Simulation summary

- polar dissociation of an isolated SiCl3(O2CH) molecule to SiCl3⁺ and O2CH⁻ by electron impact: r2SCAN-D4//ωB97X-D3(BJ) (remark: not checked against measurements) thermochemical onset at 0 K 9.33 eV